According to PET-OMat-S (machine-learned potential), K2AgSbCl6 (Fm-3m, No. 225) (at 4 GPa) has a wavenumber of the lowest-lying optical phonon at the Brillouin zone centre (negative if imaginary) of -78.06 1/cm.